DFT results

DFT (r2SCAN) gives Cu3Au-type MnPt<sub>3</sub> a formation enthalpy of -0.5 eV atom⁻¹.